Simulation summary

Sc3AsTe (No. 11), bismuth substituting for scandium (12-fold site), 1-in-18 replacement; r2SCAN; cell length a: 6.614 Å; b-axis lattice constant: 3.947 Å; c: 8.895 Å; average bond length at the dopant site (12 nearest neighbors): 3.338 Å; atomic volume change ΔΩ/Ω_0: 1.576 %
Ti3Pt3GeSi2 (No. 44); r2SCAN; cell length a: 4.166 Å; b-axis lattice constant: 12.50 Å; c: 5.895 Å
Ti4Ni2O (No. 227), manganese substituting for nickel, 1-in-8 replacement; r2SCAN; cell length a: 11.29 Å; average bond length at the dopant site (12 nearest neighbors): 2.681 Å; atomic volume change ΔΩ/Ω_0: 0.110 %
TaRu2In (No. 123), cadmium substituting for indium, 1-in-8 replacement; r2SCAN; cell length a: 3.176 Å; c: 6.369 Å; average bond length at the dopant site (14 nearest neighbors): 2.975 Å; atomic volume change ΔΩ/Ω_0: -0.119 %
Sr3Au2Al7 (No. 12), tin substituting for aluminum (7-fold site), 1-in-21 replacement; r2SCAN; cell length a: 10.13 Å; b-axis lattice constant: 5.786 Å; c: 9.620 Å; average bond length at the dopant site (7 nearest neighbors): 2.966 Å; atomic volume change ΔΩ/Ω_0: 1.030 %
PuH3 (P-3m1), Zr substituting for Pu, 1 in 12; PBEsol; cell length a: 3.627 Å; c: 6.477 Å; average bond length at the dopant site (11 nearest neighbors): 2.135 Å; atomic volume change ΔΩ/Ω_0: -2.342 %
Y4SbAsSe2 (No. 10), germanium substituting for arsenic, 1-in-4 replacement; r2SCAN; cell length a: 7.205 Å; b-axis lattice constant: 4.174 Å; c: 7.266 Å; average bond length at the dopant site (6 nearest neighbors): 2.873 Å; atomic volume change ΔΩ/Ω_0: 0.388 %
KNaMg2P2 (No. 99); r2SCAN; cell length a: 4.381 Å; c: 7.283 Å
NbAu2 (No. 191), bismuth substituting for niobium, 1-in-9 replacement; r2SCAN; cell length a: 4.700 Å; c: 2.768 Å; average bond length at the dopant site (14 nearest neighbors): 3.055 Å; atomic volume change ΔΩ/Ω_0: 2.594 %
In2Ga4P3As3 (No. 1); r2SCAN; cell length a: 4.009 Å; b-axis lattice constant: 6.634 Å; c: 10.68 Å; calculated density: 4.920 g/cm3; mean nearest-neighbour (NN) spacing: 2.437 Å; average distance from Ga to its 4 nearest neighbors: 2.432 Å
SrSn4Se5 (No. 12), antimony substituting for selenium (site 2 of 3), 1-in-15 replacement; r2SCAN (remark: doubtful: the cells may differ in a second way, such as a distortion that only some of them made, so their differences needn't come from the stated change); cell length a: 7.482 Å; b-axis lattice constant: 21.85 Å; c: 4.354 Å; atomic volume change ΔΩ/Ω_0: 2.288 %
ZrFeRhGa (No. 216); r2SCAN; cell length a: 6.153 Å; calculated density: 9.114 g/cm3; mean nearest-neighbour (NN) spacing: 2.665 Å; minimum interatomic distance: 2.665 Å
Cd4Zn2S3Te3 (No. 156), mercury substituting for cadmium (site 2 of 4), 1-in-12 replacement; r2SCAN; cell length a: 4.296 Å; c: 21.02 Å; average bond length at the dopant site (4 nearest neighbors): 2.673 Å; atomic volume change ΔΩ/Ω_0: 0.145 %
Ge3SiC (C2/m); r2SCAN; cell length a: 11.98 Å; b-axis lattice constant: 3.682 Å; c: 9.076 Å
NiAlGe (No. 216); r2SCAN; cell length a: 5.590 Å; calculated density: 6.019 g/cm3; mean nearest-neighbour (NN) spacing: 2.421 Å; minimum interatomic distance: 2.421 Å
LiSnBr3 (No. 161); HSE06; cell length a: 7.377 Å; c: 19.66 Å
Mg3Sc6O (No. 166); r2SCAN; cell length a: 9.709 Å; c: 15.80 Å
Mg3Sn5O8 (No. 35); HSE06+D3; cell length a: 10.76 Å; b-axis lattice constant: 10.81 Å; c: 4.816 Å; calculated density: 4.710 g/cm3; mean nearest-neighbour (NN) spacing: 2.044 Å; average interlayer spacing: 4.816 Å
Ga2Al2As3Bi (No. 8); PBEsol; cell length a: 7.132 Å; b-axis lattice constant: 4.134 Å; c: 13.74 Å; calculated density: 5.223 g/cm3; mean nearest-neighbour (NN) spacing: 2.488 Å; average distance from Bi to its 4 nearest neighbors: 2.666 Å
ScInN2 (No. 160); r2SCAN; cell length a: 3.246 Å; c: 63.07 Å
CsRbNa2S2 (P4mm); HSE06; cell length a: 4.758 Å; c: 7.760 Å; calculated density: 3.104 g/cm3; mean nearest-neighbour (NN) spacing: 3.058 Å; average distance from S to its 4 nearest neighbors: 2.834 Å
VPd3Au12 (No. 123); r2SCAN; cell length a: 4.052 Å; c: 16.43 Å
RuCo2Ni3Al6 (Pmm2); PBEsol; cell length a: 2.929 Å; b-axis lattice constant: 5.785 Å; c: 8.397 Å
Mg2Sc3Ni3 (No. 193), cobalt substituting for nickel, 1-in-12 replacement; r2SCAN; cell length a: 7.683 Å; c: 5.376 Å; average bond length at the dopant site (11 nearest neighbors): 2.802 Å; atomic volume change ΔΩ/Ω_0: -0.230 %